{"formula": "CsMg4PAs2", "sg": "P4/mmm, no. 123", "case": "(100) in-plane biaxial strain of +2%", "xc": "DD-PBE0", "calculated E_g (direct) [eV]": 2.236}